{"compound": "rhombohedral Sn2Te3Se", "space_group": "R-3m, #166", "method": "PBEsol", "single-crystal elastic constant C44 [GPa]": 9.66, "Poisson's ratio (Voigt–Reuss–Hill average)": 0.354, "polycrystalline longitudinal elastic wave velocity vl [km s⁻¹]": 2.524, "S-wave velocity of the polycrystalline material [km s⁻¹]": 1.200, "Debye temperature from elastic constants [K]": 129.4}